## ordered In0.75Al0.25As (space group P-43m), Sr-for-In substitution (Sr(In)), ordered compound, μi set to the pure elements
HSE06 hybrid DFT results
remark: a lower state may be missing; not checked against measurements
formation energy with Fermi level in mid gap: 0.46 eV
most stable charge with Fermi level in mid gap: -1 e
formation energy with Fermi level at valence band top (charge +1): 0.54 eV
formation energy with Fermi level at valence band top (charge 0): 0.72 eV
formation energy with Fermi level at valence band top (charge -1): 0.98 eV

## ordered Ga0.25Al0.75P (space group P-43m), Nb-for-Ga substitution (Nb(Ga)), ordered compound, μi set to the pure elements
HSE06 hybrid DFT results
remark: a hybrid suits this metal reservoir poorly; not checked against measurements
formation energy with Fermi level in mid gap: 1.66 eV
most stable charge with Fermi level in mid gap: 0.00 e
formation energy with Fermi level at valence band top (charge +2): 0.48 eV
formation energy with Fermi level at valence band top (charge +1): 0.75 eV
formation energy with Fermi level at valence band top (charge 0): 1.66 eV